Calculated properties

According to r2SCAN+rVV10, Al2GaInN12Sc8 [P-1, No. 2] (remark: doubtful: it includes the strain energy of another functional's geometry) has a mixing energy relative to Sc4InAlN6 and Sc4GaAlN6 in the C2/m structure of 5.513 meV/atom.